Calculated properties

According to r2SCAN, monoclinic Cu2 Se1 Sn1 Te3 Zn1 (Cm) (+3% (001) biaxial strain) has a cell volume per atom of 27.8 A^3/atom.

At the HSE12s level, trigonal intermetallic NiPd2In3 (P-3m1) shows an elastic tensor component C33 of 220.5 GPa, an elastic tensor component C44 of 28.89 GPa, a ν_VRH of 0.373, a vL (polycrystal) of 4.189 km/s, a transverse sound velocity vt of the polycrystalline aggregate of 1.882 km/s and an elastic Debye temperature θD of 247.4 K.

According to MS0, Al3B2As5 (Imm2) has a formation energy per atom of -0.28 eV/atom.

According to HSE06, trigonal CdZn2O3 (cadmium zinc oxide) (P31m) (fixed MgZn2O3 cell) has a theoretical E_gap of 1.87 eV.